r2SCAN predicts that an In atom (neighbours O at 2.13, 2.15, 2.17, 2.25 and 2.38 Å; H at 1.92 Å; nearest metal Ga at 3.14 Å; 1.92 Å from the defect) at an O vacancy holding two H (charge +2; as one H on metal and a hydroxyl; the missing O was bonded to 3 In and 1 Zn; nearest metals In at 2.1 Å, In at 2.1 Å, In at 2.6 Å, Zn at 2.7 Å and Ga at 3.2 Å) in amorphous InGaZnO4 quenched at 3 K/ps (remark: such values missed their lab check, which had only other elements; a learned potential made the glass) has a quadrupole coupling C_Q of ¹¹⁵In of 183 MHz and a field-gradient asymmetry η of 0.69.